PBEsol predicts that rhombohedral Na3Ag3Sb2 (R-3m) has an E_onset (α = 10 μm⁻¹) of 1.056 eV, a reflectance at 589 nm of 52.34 %, a RI at 589 nm of 3.507, an extinction coefficient κ (λ = 589 nm) of 3.020, a RI at 193 nm of 0.756 and an extinction coefficient κ (λ = 193 nm) of 1.549.